DFT results

According to r²SCAN, La substituting for Ba in BaPt2Ga2 (I4/mmm) (1 in 5) has a lattice parameter a of 4.372 Å, a c-axis lattice parameter of 11.01 Å, an average bond length at the dopant site (16 nearest neighbors) of 3.441 Å and a ΔV_atom/V_atom of -1.624 %.
At the PBEsol+D3(BJ) level, the (11-20) surface plane of intermetallic Cu2Al (P-3m1) (8.2 Å film) shows a workfunction of 4.71 eV.
According to LDA, a neutral Mg vacancy (9-fold site) in Mg4Ga2N (I41/amd) (28-atom cell, from the pure elements) (remark: doubtful: it includes the strain energy of another functional's geometry) has a defect formation energy of 1.29 eV.
At the r2SCAN+D3(BJ) level, a freestanding sheet of Ga6Te2Se3S (Cm) (2 layers) shows a hole effective mass mh* harmonically averaged over directions of 0.522 m₀.